Calculations on HF-induced Si–C bond scission in Si(CH3)2(OH)–CH3 (low-k OSG cluster model) in water (with 3 extra water molecules treated explicitly, 1 mol L⁻¹ etchant, via a dissociative pathway) with DLPNO-CCSD(T)/CBS//B3LYP-D4 plus ωB97M-V/SMD solvation (remark: this method missed its lab check) yield a Gibbs energy barrier at 25 °C (largest rise from the reactants or any minimum reached first) of 169.1 kJ/mol and a log10 of the Eyring rate per bond in s⁻¹ (25 °C, 1 mol/L of etchant) of -16.8.
With HSE06 on r²SCAN geometries, we obtain for a Ga atom (bonded to 4 O; 3.88 Å from the defect) at an O vacancy (charge +2; the missing O was bonded to 2 Ga and 1 Zn; nearest metals Zn at 2.7 Å, Ga at 2.7 Å, Ga at 3.1 Å, Zn at 3.7 Å and Ga at 3.8 Å) in amorphous Ga-Zn mixed oxide with a molar Ga-to-Zn ratio of 1:1 (remark: such values missed their lab check; a learned potential made the glass; the sign means little, as η is near 1) a quadrupole coupling C_Q of ⁷¹Ga of -22.6 MHz.
Calculations on a surface Ru atom (bonded to H, O and 9 Ru; 1.2 Å below the adsorbate-free surface's top heavy atom; one of 2 alike) beside reacted SiH2I2 (split into HISi (on O and Ru), H (on Ru) and I (on Ru)) on O(2×2)/Ru(0001) surface with hcp-site O at 1/4 ML coverage (θ = 0.99 nm⁻²) with r²SCAN+rVV10 (remark: other products may be lower) yield a bond length Ru-H of 1.99 Å, a bond length Ru-O of 2.01 Å, a shortest bond length Ru-Ru of 2.56 Å and a longest bond length Ru-Ru of 2.85 Å.
Calculations on the reaction Ru(tmm)(CO)3 → Ru(tmm)(CO)2* + CO (Ru(tmm)(CO)3 = tricarbonyl(trimethylenemethane)ruthenium) at a full inhibitor layer of trimethoxy(phenyl)silane (bound by SiPh(OMe)3 + H* → SiC8H11O2* + CH4O; 2.1 per nm²), less one molecule per cell, on a-SiO2 slab with 4.1 surface OH per nm² (1.45 nm² supercell) with ωB97M-V//r²SCAN+rVV10 (remark: not checked against measurements; an unconfirmed saddle; one patch of a glass that a learned potential made; the reference layer relaxed to a lower form; the slab has a lower form) yield a transition-state energy (relative to the separated reactants) of 0.85 eV, an activation barrier (from the adsorbed state) of 1.68 eV and a shift of the transition-state energy by the inhibitor (inhibited less uninhibited surface, each at its best site) of 0.01 eV.
Calculations on a C atom (in C2H6N; bonded to 3 H and N; one of 2 alike) of reacted Sn(NMe2)4 (split into C6H18N3Sn (on Ge) and C2H6N (on Si)) on dimerized (100) surface of Si0.5Ge0.5 with (2×1) periodicity and one hydrogen atom adsorbed on each dimer atom (θ = 0.82 nm⁻²) with HSE06 ΔSCF on r²SCAN+rVV10 geometries (remark: not checked against measurements; one random arrangement of the alloy; other products may be lower) yield a core-level C 1s binding-energy shift (relative to C bonded to 3 H and N in gaseous Sn(NMe2)4) of -1.20 eV.
With rev-vdW-DF2, we obtain for atomic H adsorbed on Si-terminated CoSi2(111) precovered with 5.4 SiCl per nm² (1.12 nm² cell) (remark: this method missed its lab check on clean surfaces) a formation energy (against H2(g)) of -0.17 eV and a change in adsorption energy from the clean surface (positive if weaker) of 0.18 eV.
With DFT-r2SCAN, we obtain for cleavage fracture on (111) planes in CdTe [No. 216] (cleavage between adjacent Cd and Te planes spaced 2.84 Å apart) (remark: not checked against measurements; may depend on the slab's thickness) a relaxed work of separation (both faces together, in the 1×1 cell) of 1.44 J/m², a rigid work of separation (both faces together, unrelaxed) of 1.60 J/m² and a rigid work of separation per broken bond of 1.86 eV.
With rev-vdW-DF2, we obtain for SF4 adsorbed on bare Cu(111) (coverage 1.14 per nm², intact) a shortest bond from adsorbate S to surface Cu of 2.50 Å.
Calculations on the gas-phase reaction Mo(CO)5 + B(OH)(OSiH3)2 → MoH(OB(OSiH3)2)(CO)5 (second reactant: a molecular model of boron's hydroxyl; surface modeled: silica) with transition-state theory with Eckart tunneling on ωB97M-V//ωB97X-D3(BJ) (remark: not checked against measurements) yield a log10 of the rate constant in cm³ molecule⁻¹ s⁻¹ (100 °C, high-pressure limit) of -25.7, a log10 of the rate constant in cm³ molecule⁻¹ s⁻¹ (200 °C, high-pressure limit) of -23.6, a log10 of the rate constant in cm³ molecule⁻¹ s⁻¹ (300 °C, high-pressure limit) of -22.1 and a log10 of the rate constant in cm³ molecule⁻¹ s⁻¹ (400 °C, high-pressure limit) of -21.1.
With transition-state theory on optB88-vdW//r²SCAN+rVV10 (no better than guessing on published processes), we obtain for the initial uptake of MoCl5 after the inhibitor ethanol (100 Pa; a full layer wherever it stays) on clean Mo(110) vs. amorphous Ta2O5 with 4.7 OH/nm² (p_precursor = 10 Pa) (remark: r2SCAN+rVV10 missed its lab check on sticking probabilities; first steps on ideal surfaces, not a film's selectivity; one patch of a glass that a learned potential made; the limits are for a further step that takes 1 s or no time; the slab has a lower form; this approach missed its lab check on selectivity; uptake on Mo(110) is rough; uptake on Ta2O5 is rough) a lower limit of log10 of the uptake rate on Mo(110) over that on Ta2O5 (250 °C) of 1.2, a lower limit of log10 of the uptake rate on Mo(110) over that on Ta2O5 (400 °C) of 1.9, a upper limit of log10 of the uptake rate on Mo(110) over that on Ta2O5 (250 °C) of 16.1 and a upper limit of log10 of the uptake rate on Mo(110) over that on Ta2O5 (400 °C) of 16.3.
With DFT-r2SCAN, we obtain for tellurium replacing oxygen (Te(O)) in monoclinic HfO2 (oxygen site having 3 hafnium neighbours, mean distance 2.08 Å, excess of spin-up over spin-down worth 1 μB at charge +1 and 0 μB at charge 0) (remark: it has rearranged away from the named sites; one charge is never the lowest (negative U); the host also self-traps holes; such barriers missed their lab check, and real ones can be far lower) a classical capture barrier from the configuration-coordinate curves (hole capture at charge 0) of 0.46 eV and a Marcus capture barrier (hole capture at charge 0) of 0.28 eV.
With harmonic transition-state theory on RPBE//rev-vdW-DF2, we obtain for the reaction CH3CCH* → CH3C* + CH* on Si-terminated Mo3Si(110) a log10 of the forward rate constant in s⁻¹ (200 °C) of 1.8, a log10 of the forward rate constant in s⁻¹ (300 °C) of 3.8, a log10 of the forward rate constant in s⁻¹ (400 °C) of 5.3, a log10 of the backward rate constant in s⁻¹ (300 °C, per site at unit coverages) of 7.3 and a log10 of the reaction probability per collision from the gas (300 °C) of -2.1.